{"formula": "TiWB", "sg": "#69", "xc": "r²SCAN", "formation energy per atom [eV atom⁻¹]": -0.54}
{"formula": "Sc2In4O9", "sg": "#165", "xc": "r²SCAN", "K0 [GPa]": 181}
{"formula": "(1 3 -3)-oriented Li2SnS3 surface", "sg": "#15", "xc": "r2SCAN+rVV10", "γ_surf [J/m2]": 0.51}
{"formula": "B2 ScRh", "sg": "Pm-3m", "case": "(110) surface", "xc": "r²SCAN", "r²SCAN adsorption energy of H [eV]": -0.95, "r²SCAN adsorption energy of S [eV]": -2.618, "r²SCAN adsorption energy difference ΔE_H* − ΔE_S* [eV]": 1.67}
{"formula": "CaMgPb", "sg": "#62", "xc": "r²SCAN", "volume per atom [A^3/atom]": 27.8}
{"formula": "V3N2", "sg": "#167", "xc": "r2SCAN+rVV10", "mass density [g/cm³]": 6.22, "decomposition energy (negative if stable) [meV per atom]": 50, "atomization energy per atom [eV atom⁻¹]": 6.09, "density of states at the Fermi level [per eV per atom]": 0.69}
{"formula": "delafossite PdCrO2", "xc": "r²SCAN", "K0 [GPa]": 190}
{"formula": "Ce4Rh12Si", "sg": "Im-3m", "case": "(211) surface", "xc": "r²SCAN", "work function φ [eV]": 3.63}
{"formula": "Ti2VTe4", "sg": "#12", "xc": "r²SCAN", "formation energy per atom [eV atom⁻¹]": -0.81}
{"formula": "BaMgTe2O7", "sg": "Ama2", "xc": "HSE", "theoretical VBM–CBM gap [eV]": 3.91}
{"formula": "elpasolite Rb2NaYF6", "sg": "#225", "xc": "r²SCAN", "theoretical Eg^dir [eV]": 7.60}
{"formula": "DyCo4In", "sg": "#216", "xc": "r²SCAN", "remark": "4f levels left out", "theoretical VBM–CBM gap [eV]": 0.00}
{"formula": "Sc7Sb2Te2", "sg": "#44", "xc": "r2SCAN, with faces that a learned potential relaxed and DFT didn't", "E_f (5 nm NP, from slabs relaxed by MLIP, not DFT) [eV atom⁻¹]": -0.721}
{"formula": "beta-BeO", "xc": "r2SCAN+rVV10", "net magnetic moment μ [μB per atom]": 0.00}
{"formula": "TiSi29N40", "sg": "#6", "case": "start: r²SCAN", "xc": "GW (G0W0@r2SCAN)", "theoretical VBM–CBM gap [eV]": 4.90}
{"formula": "OsSbTe", "sg": "#14", "xc": "QSGW", "theoretical VBM–CBM gap [eV]": 1.24}